Simulation summary

r2SCAN meta-GGA predicts that boron substituting for carbon with added hydrogen close to the interface of SiO2 with the (0001) and (000-1) faces of 4H-SiC (1.3 Å deep in 4H-SiC, interface 1, Si-face (0001) 4H-SiC/SiO2) (remark: one site in one model; includes a wider rearrangement of the stack; its depth differs with its charge; not checked against measurements) has a binding energy (positive if bound) relative to a free H atom (charge +1 before and after) of 4.34 eV.
HISS gives a Si DB (N_3 back-bonds) with added H, Si3N4 on polar GaN, near-interface (1.0 Å deep in a-Si3N4 on N-face GaN (000-1), interface 2) (remark: one site in one model; a lower structure may be missing; a form with H as a separate proton is probably lower; not checked against measurements) a binding energy (positive if bound) relative to a free H atom (charge 0 before and after) of 4.04 eV, a binding energy (positive if bound) relative to a free H atom (Fermi level at the VBM of GaN) of 0.68 eV and a binding energy (positive if bound) relative to a free H atom (Fermi level at mid-gap of GaN) of 2.70 eV.
HSE06 hybrid DFT gives N on O's site with added H near the interface of amorphous Al2O3 on amorphous InGaZnO4 (2.7 Å into the amorphous Al2O3 from interface 1) (remark: one site in one model; includes a wider rearrangement of the stack; an unsure charge correction; its depth differs with its charge; the passivant doesn't stay bonded at the defect; not checked against measurements) a binding energy (positive if bound) relative to a free H atom (charge +4 before and after) of 2.96 eV.